DFT results

## 1T-SnSe2 (space group P-3m1), temperature: 900, bands: hse06
Boltzmann transport at a constant relaxation time (r2SCAN's bands fitted to HSE06's, with spin-orbit coupling) results
Seebeck coefficient without doping at 900 K: -304 μV/K

## Cu2Ga2Te3S (space group C2, No. 5)
r2SCAN results
lattice thermal conductivity along a at 300 K by the Boltzmann equation in r2SCAN: 7.42 W/(m K)
lattice thermal conductivity along b at 300 K by the Boltzmann equation in r2SCAN: 6.96 W/(m K)
lattice thermal conductivity along c at 300 K by the Boltzmann equation in r2SCAN: 6.94 W/(m K)
free path beyond which half of the heat is carried at 300 K by the Boltzmann equation in r2SCAN: 115.5 nm
mean lattice thermal conductivity with one isotope of each element at 300 K by the Boltzmann equation in r2SCAN: 7.23 W/(m K)
share of the heat-carrying phonons' scattering that is by four-phonon collisions at 300 K by the Boltzmann equation in r2SCAN: 12.2 %

## Fe5Al6 intermetallic (space group Immm, No. 71)
r2SCAN, with independent particles results
film's extinction coefficient k at 193 nm: 2.47
film's refractive index n at 193 nm: 1.77

## Cu2CoTeO6 (space group I212121, No. 24)
HSE06 results
largest atomic moment: 2.61 μB
magnetisation: 0.00 T
lead of parallel spins over the best other order: -5 meV per magnetic atom